{"compound": "WMoTe4", "system": "nanosheet, +1.6% in-plane biaxial strain", "method": "Stillinger-Weber (force field)", "minimum optical phonon frequency ω_min at the Γ point (imaginary modes negative) [cm⁻¹]": 87.42}
{"compound": "KInSn", "space_group": "F-43m", "method": "PET-MAD-S 1.6 (machine-learned potential)", "minimum optical phonon frequency ω_min at the Γ point (imaginary modes negative) [cm⁻¹]": 118.2}